Simulation summary

Hf2Ti3CN4 (space group R-3m) was studied in DFT-r2SCAN, where its lattice constant a equals 3.112 Å and its unit-cell parameter c equals 37.68 Å. N substituting for O (site 8 of 8) in VS2O8 (space group R3) (1 in 24) was studied in DFT-r2SCAN, where its lattice constant a equals 8.235 Å, its unit-cell parameter c equals 21.96 Å, its average distance from the dopant site to its nearest neighbor equals 1.619 Å and its volume change per atom equals -0.476 %. Within DFT-PBEsol, C substituting for N in Sr2NCl (space group R-3m) (under +1% of biaxial strain in the (0001) plane, 1 in 7) is found to have a lattice constant a of 3.892 Å, a unit-cell parameter c of 20.83 Å, a ⟨dNN⟩ (dopant site, 6-fold coordination) of 2.679 Å and a volume change per atom of 0.332 %. A Cd substitutional on Li (Cd_{Li}) (next to 8 Li) in Li3In (space group Fm-3m) (substitution level 1/24) was studied in DFT-PBEsol, where its lattice constant a equals 6.578 Å, its ⟨dNN⟩ (dopant site, 8-fold coordination) equals 2.833 Å and its volume change per atom equals -0.459 %. Within DFT-PBE, Pb3Ge2Si (space group P3m1) is found to have a lattice constant a of 4.516 Å, a unit-cell parameter c of 11.08 Å, a mass per unit volume of 6.745 g cm⁻³, a mean nearest-neighbour distance of 2.755 Å and a minimum atomic pair distance r_min of 2.726 Å. Within DFT-PBEsol, Ti substituting for Sc (site 2 of 2) in YSc2InN4 (space group I-4m2) (25% Ti) is found to have a lattice constant a of 4.594 Å, a unit-cell parameter c of 9.140 Å, a ⟨dNN⟩ (dopant site, 6-fold coordination) of 2.199 Å and a volume change per atom of -2.353 %. ordered HgS0.5Se0.5 (space group P3m1) was studied in DFT-PBEsol, where its lattice constant a equals 4.247 Å, its unit-cell parameter c equals 6.954 Å, its mass per unit volume equals 7.829 g cm⁻³, its mean nearest-neighbour distance equals 2.576 Å and its minimum atomic pair distance r_min equals 2.548 Å. Within DFT-r2SCAN, a Zn substitutional on Pd (Zn_{Pd}) in ThPd4Al8 (space group I4/mmm) (dopant: Zn, 25%) is found to have a lattice constant a of 8.928 Å, a unit-cell parameter c of 5.356 Å, a ⟨dNN⟩ (dopant site, 10-fold coordination) of 2.706 Å and a volume change per atom of 0.129 %.